With PBE+D3(BJ), we obtain for intermetallic InBi (P4/nmm) (uniaxial strain ∥ [001]: -1.2%) (remark: doubtful: the pseudopotential, basis or grid may have caused an error; without LO-TO splitting) a highest-frequency Γ mode without LO–TO splitting of 125 cm^-1.
With DFT-PBE, we obtain for hafnium niobium silicide (HfNb3Si4) (Pmm2) a calculated band gap of 0.00 eV.
With DFT-HSE06, we obtain for a sheet of Bi2O2ClBr an ionization energy of 7.92 eV.
Calculations on molybdenum tantalum nitride (MoTaN2) (P-6m2) with PET-MAD-S 1.6 (machine-learned potential) yield a bulk modulus of 252 GPa.